Relaxed structures from a DFT study of Mn on Si's site at the 30° Shockley partial in Si (Fd-3m)

They can include metastable forms and reference structures, such as a clean host or a free molecule. Learned potentials proposed many of the starting structures, and made any amorphous part.

The defect in the dipole's cell (MnSi575, charge -1, net moment 4 μB), relaxed in r2SCAN:
576
Lattice="20.5541 -18.8822 0.9265 19.5229 18.8822 -0.7957 0 0 15.3992" pbc="T T T"
Si 11.991 9.026 -0.312
Si 27.568 9.824 -0.272
Si 25.385 6.672 -0.172
Si 25.362 9.021 -0.184
Si 14.23 9.811 -0.204
Si 14.251 12.18 -0.191
Si 16.555 3.53 -0.08
Si 23.234 3.528 -0.061
Si 16.501 5.886 -0.149
Si 23.176 5.882 -0.12
Si 18.727 6.666 -0.12
Si 18.706 9.023 -0.14
Si 20.93 9.806 -0.135
Si 20.937 12.163 -0.111
Si 23.157 12.95 -0.136
Si 16.493 12.956 -0.125
Si 16.547 15.317 -0.062
Si 23.192 15.306 -0.073
Si 21.026 2.739 -0.038
Si 18.791 16.107 -0.03
Si 12.384 -0.412 0.141
Si 18.93 -0.398 0.086
Si 14.556 0.388 0.072
Si 21.14 0.385 0.069
Si 12.424 -2.779 0.265
Si 25.755 -2.756 0.275
Si 28.084 -6.673 0.417
Si 10.288 -6.035 0.43
Si 10.285 -3.727 0.433
Si 8.047 -6.726 0.549
Si 30.322 -5.86 0.528
Si 30.323 -3.479 0.481
Si 5.876 -2.771 0.664
Si 32.588 -2.717 0.815
Si 5.953 -0.391 0.84
Si 3.79 0.409 0.927
Si 39.518 -0.404 1.037
Si 37.315 0.396 1.068
Si 32.784 -0.364 1.219
Si 4.06 2.764 1.155
Si 6.33 3.528 1.24
Si 6.374 5.892 1.319
Si 33.1 3.602 1.409
Si 33.123 5.941 1.464
Si 8.624 6.643 1.522
Si 30.887 2.877 1.639
Si 28.692 6.731 1.61
Si 28.682 9.066 1.632
Si 10.876 9.83 1.59
Si 9.187 -0.623 1.714
Si 10.952 2.692 1.682
Si 13.137 5.877 1.685
Si 26.501 5.901 1.748
Si 15.356 9.028 1.734
Si 24.253 9.802 1.749
Si 13.176 3.514 1.766
Si 26.545 3.548 1.805
Si 19.845 5.88 1.815
Si 15.369 6.666 1.76
Si 22.062 6.663 1.805
Si 22.037 9.017 1.787
Si 17.588 9.809 1.781
Si 17.603 12.169 1.802
Si 24.252 12.151 1.771
Si 19.834 12.953 1.821
Si 17.685 2.742 1.869
Si 24.348 2.745 1.871
Si 19.902 3.525 1.876
Si 19.883 15.311 1.887
Si 22.109 16.107 1.873
Si 15.606 -0.4 2.045
Si 22.26 -0.402 2.007
Si 28.807 -0.384 2.014
Si 11.249 0.367 2.038
Si 17.814 0.39 2.01
Si 24.456 0.39 1.989
Si 17.946 -16.12 2.072
Si 20.175 -15.325 2.063
Si 20.23 -12.967 2.14
Si 20.179 -3.538 2.122
Si 15.73 -2.754 2.13
Si 22.396 -2.756 2.133
Si 15.812 -12.163 2.191
Si 22.461 -12.183 2.163
Si 15.817 -9.813 2.222
Si 22.481 -9.823 2.196
Si 18.032 -9.029 2.188
Si 24.714 -9.045 2.248
Si 18.014 -6.676 2.18
Si 24.706 -6.683 2.231
Si 13.571 -5.906 2.239
Si 20.23 -5.893 2.174
Si 13.53 -3.552 2.191
Si 26.9 -3.533 2.241
Si 11.386 -9.065 2.341
Si 26.937 -5.896 2.314
Si 9.17 -2.883 2.324
Si 29.124 -2.713 2.33
Si 30.874 0.616 2.259
Si 29.199 -9.858 2.41
Si 11.375 -6.727 2.366
Si 31.451 -6.673 2.48
Si 6.94 -5.952 2.493
Si 6.959 -3.615 2.54
Si 33.698 -5.907 2.655
Si 33.739 -3.54 2.719
Si 7.255 0.365 2.692
Si 36.008 -2.774 2.802
Si 2.712 -0.405 2.839
Si 0.52 0.399 2.878
Si 36.278 -0.416 3.003
Si 34.11 0.385 3.062
Si 7.476 2.705 3.148
Si 34.19 2.764 3.281
Si 32.024 6.716 3.411
Si 9.747 3.43 3.537
Si 29.791 3.72 3.538
Si 9.752 5.821 3.481
Si 29.782 6.03 3.54
Si 11.993 9.023 3.541
Si 11.989 6.644 3.584
Si 14.232 9.809 3.648
Si 27.576 9.825 3.58
Si 14.322 2.735 3.733
Si 27.653 2.772 3.732
Si 16.497 5.882 3.703
Si 23.181 5.884 3.731
Si 18.723 6.664 3.731
Si 25.389 6.68 3.678
Si 18.705 9.023 3.71
Si 25.365 9.03 3.666
Si 20.929 9.807 3.715
Si 14.254 12.177 3.665
Si 20.941 12.166 3.737
Si 16.495 12.952 3.732
Si 23.164 12.953 3.711
Si 21.028 2.742 3.814
Si 16.548 3.524 3.773
Si 23.235 3.53 3.791
Si 16.549 15.311 3.8
Si 23.211 15.311 3.772
Si 18.788 16.105 3.826
Si 18.956 -0.396 3.936
Si 21.157 0.389 3.927
Si 27.7 0.405 3.911
Si 21.268 -16.116 3.98
Si 16.875 -15.317 4.026
Si 23.512 -15.323 4.012
Si 19.059 -2.75 4.037
Si 12.233 -0.428 4.048
Si 25.528 -0.398 3.952
Si 14.448 0.385 3.954
Si 16.911 -12.96 4.098
Si 23.571 -12.964 4.09
Si 19.131 -12.174 4.076
Si 19.142 -9.817 4.11
Si 21.366 -9.035 4.118
Si 21.35 -6.678 4.108
Si 16.903 -5.893 4.106
Si 23.576 -5.899 4.141
Si 16.852 -3.54 4.056
Si 23.528 -3.542 4.081
Si 12.418 -2.774 4.122
Si 25.747 -2.747 4.129
Si 25.814 -12.189 4.16
Si 12.506 -9.834 4.237
Si 25.841 -9.822 4.186
Si 14.711 -9.03 4.158
Si 14.693 -6.68 4.153
Si 28.082 -9.043 4.306
Si 28.092 -6.663 4.263
Si 10.244 -5.912 4.287
Si 10.226 -3.551 4.296
Si 30.344 -3.453 4.31
Si 8.041 -6.715 4.403
Si 30.331 -5.843 4.363
Si 5.915 -2.79 4.506
Si 32.633 -2.736 4.644
Si 6.126 -0.428 4.628
Si 3.917 0.392 4.731
Si 30.939 0.617 4.723
Si 39.507 -0.408 4.926
Si 32.999 -0.4 4.969
Si 37.323 0.396 4.973
Si 4.077 2.756 4.995
Si 6.342 3.518 5.073
Si 33.135 3.614 5.234
Si 6.382 5.887 5.16
Si 33.137 5.952 5.311
Si 30.934 2.875 5.367
Si 8.629 6.644 5.366
Si 10.874 9.841 5.436
Si 10.923 2.679 5.546
Si 13.128 5.866 5.539
Si 28.691 6.741 5.496
Si 28.682 9.073 5.497
Si 13.161 3.499 5.621
Si 26.499 5.906 5.6
Si 15.362 6.659 5.612
Si 15.355 9.022 5.585
Si 22.036 9.017 5.637
Si 17.588 9.804 5.632
Si 24.25 9.802 5.6
Si 24.246 12.15 5.626
Si 17.689 2.745 5.718
Si 24.35 2.746 5.725
Si 19.905 3.527 5.727
Si 26.545 3.553 5.656
Si 19.846 5.882 5.664
Si 22.063 6.664 5.655
Si 17.608 12.164 5.654
Si 19.838 12.952 5.671
Si 19.891 15.31 5.735
Si 22.119 16.108 5.717
Si 29.008 -0.343 5.756
Si 17.837 0.393 5.843
Si 17.954 -16.116 5.934
Si 20.18 -15.318 5.921
Si 15.639 -0.4 5.856
Si 22.259 -0.4 5.88
Si 24.457 0.393 5.872
Si 20.233 -12.96 5.994
Si 15.824 -12.154 6.038
Si 22.463 -12.173 6.016
Si 22.486 -9.813 6.047
Si 18.038 -9.025 6.04
Si 18.015 -6.672 6.034
Si 20.233 -5.89 6.027
Si 13.537 -3.555 6.041
Si 20.181 -3.535 5.975
Si 15.735 -2.754 5.974
Si 22.398 -2.753 5.988
Si 11.093 0.348 5.988
Si 15.822 -9.806 6.073
Si 24.72 -9.033 6.099
Si 24.718 -6.669 6.08
Si 13.577 -5.907 6.082
Si 26.927 -3.507 6.084
Si 11.387 -9.064 6.166
Si 11.379 -6.728 6.167
Si 26.953 -5.877 6.159
Si 29.163 -2.684 6.162
Si 29.201 -9.855 6.257
Si 31.446 -6.658 6.328
Si 9.143 -2.872 6.302
Si 6.932 -5.952 6.351
Si 6.94 -3.616 6.42
Si 33.696 -5.907 6.509
Si 33.741 -3.543 6.579
Si 2.775 -0.404 6.645
Si 7.088 0.394 6.644
Si 36.002 -2.77 6.659
Si 0.583 0.398 6.704
Si 36.206 -0.405 6.882
Si 34.023 0.42 6.94
Si 9.14 -0.619 6.957
Si 7.445 2.723 7.018
Si 34.168 2.783 7.14
Si 9.744 5.828 7.334
Si 32.03 6.723 7.26
Si 9.731 3.44 7.393
Si 29.853 3.586 7.36
Si 29.823 5.935 7.371
Si 11.983 6.648 7.433
Si 11.99 9.029 7.388
Si 27.565 9.833 7.431
Si 25.385 6.676 7.53
Si 25.361 9.025 7.515
Si 14.231 9.809 7.497
Si 14.255 12.176 7.516
Si 14.334 2.735 7.58
Si 27.673 2.782 7.573
Si 16.554 3.532 7.622
Si 23.237 3.528 7.645
Si 16.501 5.888 7.553
Si 23.177 5.882 7.583
Si 18.726 6.668 7.582
Si 18.705 9.024 7.563
Si 20.929 9.807 7.567
Si 20.936 12.164 7.591
Si 16.497 12.952 7.579
Si 23.155 12.951 7.565
Si 23.19 15.308 7.629
Si 27.882 0.439 7.708
Si 21.029 2.741 7.666
Si 16.554 15.312 7.65
Si 18.797 16.107 7.674
Si 21.283 -16.116 7.828
Si 12.381 -0.411 7.842
Si 18.936 -0.396 7.8
Si 25.669 -0.384 7.77
Si 14.554 0.388 7.774
Si 21.148 0.388 7.793
Si 16.865 -15.316 7.88
Si 23.524 -15.324 7.855
Si 23.578 -12.964 7.935
Si 19.131 -12.172 7.928
Si 16.847 -3.535 7.909
Si 23.547 -3.529 7.929
Si 19.057 -2.749 7.889
Si 16.909 -12.958 7.95
Si 25.821 -12.193 8.005
Si 19.147 -9.814 7.961
Si 25.845 -9.824 8.034
Si 14.708 -9.03 8.009
Si 21.371 -9.03 7.969
Si 14.685 -6.68 8.006
Si 21.36 -6.671 7.957
Si 16.896 -5.889 7.958
Si 23.587 -5.889 7.989
Si 12.423 -2.778 7.965
Si 25.775 -2.738 7.975
Si 12.494 -9.814 8.086
Si 28.093 -6.659 8.113
Si 10.287 -6.033 8.13
Si 10.284 -3.725 8.132
Si 28.084 -9.041 8.154
Si 8.045 -6.72 8.25
Si 30.327 -5.831 8.216
Si 30.337 -3.437 8.165
Si 5.874 -2.771 8.367
Si 32.62 -2.735 8.499
Si 5.948 -0.39 8.543
Si 3.783 0.409 8.632
Si 32.94 -0.401 8.843
Si 39.552 -0.407 8.751
Si 37.363 0.395 8.798
Si 4.059 2.764 8.856
Si 6.329 3.529 8.94
Si 6.374 5.893 9.018
Si 33.121 3.613 9.107
Si 33.137 5.95 9.163
Si 8.624 6.646 9.22
Si 30.914 2.892 9.307
Si 28.702 6.728 9.305
Si 28.686 9.063 9.325
Si 10.873 9.843 9.286
Si 9.184 -0.623 9.413
Si 10.95 2.693 9.381
Si 13.136 5.878 9.384
Si 26.509 5.904 9.442
Si 15.355 9.03 9.438
Si 13.174 3.515 9.465
Si 26.562 3.552 9.506
Si 19.845 5.881 9.516
Si 15.367 6.668 9.462
Si 22.063 6.664 9.506
Si 22.038 9.017 9.488
Si 17.587 9.81 9.483
Si 24.253 9.802 9.45
Si 17.602 12.17 9.509
Si 24.252 12.15 9.472
Si 19.832 12.954 9.525
Si 17.685 2.744 9.57
Si 24.37 2.745 9.57
Si 19.903 3.526 9.578
Si 19.881 15.312 9.594
Si 22.108 16.108 9.578
Si 15.604 -0.4 9.746
Si 22.323 -0.394 9.713
Si 28.953 -0.346 9.707
Si 11.245 0.367 9.738
Si 17.81 0.391 9.714
Si 24.548 0.393 9.7
Si 31.06 0.619 9.726
Si 17.955 -16.117 9.783
Si 20.181 -15.321 9.768
Si 20.235 -12.963 9.843
Si 20.192 -3.531 9.821
Si 15.729 -2.754 9.831
Si 22.412 -2.748 9.834
Si 15.823 -12.154 9.891
Si 22.465 -12.178 9.864
Si 15.824 -9.805 9.922
Si 22.487 -9.817 9.896
Si 18.039 -9.023 9.888
Si 24.72 -9.037 9.947
Si 18.021 -6.67 9.879
Si 24.717 -6.673 9.929
Si 13.572 -5.904 9.939
Si 20.239 -5.886 9.874
Si 13.53 -3.552 9.891
Si 26.931 -3.517 9.937
Si 11.387 -9.062 10.041
Si 26.95 -5.884 10.012
Si 9.168 -2.883 10.024
Si 29.158 -2.689 10.039
Si 29.199 -9.854 10.108
Si 11.375 -6.725 10.066
Si 31.444 -6.656 10.179
Si 6.94 -5.953 10.196
Si 6.959 -3.615 10.241
Si 33.695 -5.902 10.356
Si 33.734 -3.539 10.43
Si 7.253 0.366 10.392
Si 36.004 -2.769 10.505
Si 2.711 -0.405 10.552
Si 0.519 0.397 10.6
Si 36.283 -0.414 10.714
Si 34.103 0.36 10.777
Si 7.475 2.706 10.848
Si 34.17 2.743 10.989
Si 32.027 6.716 11.109
Si 9.746 3.432 11.237
Si 9.751 5.823 11.18
Si 29.793 6.011 11.226
Si 11.99 9.029 11.238
Si 29.83 3.699 11.254
Si 11.987 6.648 11.282
Si 27.582 9.814 11.281
Si 14.321 2.735 11.432
Si 27.68 2.791 11.431
Si 16.496 5.883 11.403
Si 23.187 5.882 11.428
Si 18.722 6.665 11.431
Si 25.397 6.677 11.376
Si 18.705 9.023 11.41
Si 25.368 9.026 11.364
Si 14.228 9.816 11.35
Si 20.929 9.808 11.415
Si 14.245 12.186 11.371
Si 20.942 12.165 11.438
Si 16.488 12.958 11.435
Si 23.165 12.952 11.412
Si 21.037 2.742 11.511
Si 16.547 3.525 11.472
Si 23.245 3.527 11.488
Si 16.536 15.318 11.506
Si 23.212 15.31 11.473
Si 18.778 16.106 11.531
Si 18.968 -0.395 11.628
Si 21.175 0.389 11.615
Si 21.267 -16.117 11.686
Si 16.855 -15.324 11.729
Si 23.51 -15.324 11.715
Si 19.063 -2.749 11.734
Si 12.23 -0.429 11.747
Si 25.667 -0.391 11.667
Si 14.444 0.386 11.652
Si 27.878 0.438 11.675
Si 16.908 -12.965 11.8
Si 23.57 -12.965 11.792
Si 19.128 -12.175 11.777
Si 19.143 -9.817 11.81
Si 21.368 -9.032 11.818
Si 21.358 -6.673 11.807
Si 16.905 -5.891 11.805
Si 23.586 -5.892 11.84
Si 16.854 -3.539 11.755
Si 23.549 -3.53 11.779
Si 12.417 -2.775 11.822
Si 25.781 -2.748 11.833
Si 25.812 -12.191 11.86
Si 12.509 -9.836 11.935
Si 25.839 -9.825 11.886
Si 14.712 -9.028 11.857
Si 14.695 -6.68 11.852
Si 28.079 -9.046 12.005
Si 28.088 -6.669 11.965
Si 10.245 -5.913 11.988
Si 10.226 -3.553 11.996
Si 30.336 -3.456 12.033
Si 8.045 -6.723 12.103
Si 30.319 -5.842 12.069
Mn 30.576 0.566 12.121
Si 5.916 -2.791 12.208
Si 32.608 -2.711 12.336
Si 6.129 -0.429 12.331
Si 3.92 0.391 12.437
Si 39.479 -0.408 12.645
Si 32.763 -0.35 12.573
Si 37.283 0.392 12.7
Si 4.078 2.755 12.696
Si 6.342 3.518 12.774
Si 33.069 3.581 12.931
Si 6.382 5.886 12.86
Si 33.123 5.923 13.007
Si 30.884 2.776 13.103
Si 8.628 6.643 13.066
Si 10.872 9.839 13.137
Si 10.923 2.68 13.246
Si 13.127 5.868 13.237
Si 28.704 6.716 13.194
Si 28.688 9.053 13.197
Si 13.16 3.5 13.319
Si 26.504 5.901 13.299
Si 15.361 6.66 13.311
Si 15.353 9.024 13.284
Si 22.037 9.016 13.335
Si 17.587 9.805 13.331
Si 24.253 9.799 13.299
Si 24.248 12.147 13.325
Si 17.69 2.744 13.414
Si 24.358 2.745 13.422
Si 19.906 3.526 13.422
Si 26.552 3.551 13.354
Si 19.848 5.881 13.361
Si 22.065 6.663 13.35
Si 17.606 12.165 13.353
Si 19.836 12.952 13.37
Si 19.888 15.31 13.433
Si 22.118 16.107 13.416
Si 17.836 0.392 13.531
Si 24.486 0.39 13.548
Si 17.937 -16.12 13.636
Si 20.167 -15.323 13.623
Si 15.638 -0.401 13.55
Si 22.28 -0.401 13.561
Si 20.226 -12.966 13.695
Si 15.808 -12.165 13.736
Si 22.455 -12.18 13.716
Si 22.479 -9.822 13.747
Si 18.033 -9.029 13.739
Si 18.015 -6.675 13.732
Si 20.233 -5.892 13.725
Si 13.536 -3.556 13.739
Si 20.184 -3.536 13.671
Si 15.735 -2.755 13.671
Si 22.402 -2.755 13.682
Si 29.079 -0.381 13.701
Si 11.094 0.348 13.687
Si 15.817 -9.814 13.772
Si 24.712 -9.045 13.799
Si 24.708 -6.685 13.781
Si 13.576 -5.909 13.781
Si 26.917 -3.543 13.794
Si 11.387 -9.069 13.865
Si 11.379 -6.732 13.866
Si 26.938 -5.902 13.862
Si 29.141 -2.729 13.907
Si 29.199 -9.857 13.957
Si 31.438 -6.663 14.028
Si 6.935 -5.957 14.05
Si 9.144 -2.872 14.002
Si 6.943 -3.62 14.119
Si 33.679 -5.888 14.212
Si 33.71 -3.516 14.277
Si 2.772 -0.405 14.347
Si 7.094 0.394 14.344
Si 35.972 -2.758 14.359
Si 0.577 0.396 14.405
Si 36.068 -0.387 14.578
Si 33.822 0.418 14.616
Si 9.144 -0.62 14.658
Si 7.447 2.724 14.718
Si 34.123 2.768 14.832
Si 9.745 5.828 15.034
Si 32.02 6.709 14.956
Si 9.732 3.44 15.093
Si 29.839 3.562 15.067
Si 29.816 5.913 15.092
Si 11.984 6.647 15.133
Si 14.334 2.735 15.278
Si 27.656 2.766 15.281
Si 27.777 0.414 15.444
Si 21.279 -16.118 15.525
Si 25.592 -0.404 15.491
Si 16.832 -15.33 15.578
Si 23.521 -15.326 15.554
Si 16.893 -12.97 15.647
Si 23.575 -12.967 15.634
Si 19.117 -12.181 15.627
Si 16.845 -3.538 15.606
Si 23.531 -3.543 15.629
Si 19.055 -2.752 15.584
Si 25.818 -12.198 15.705
Si 19.138 -9.823 15.66
Si 25.84 -9.831 15.734
Si 14.703 -9.036 15.707
Si 21.362 -9.038 15.668
Si 14.683 -6.685 15.704
Si 21.351 -6.68 15.657
Si 16.894 -5.892 15.656
Si 23.576 -5.901 15.689
Si 12.49 -9.825 15.785
Si 28.079 -9.05 15.856
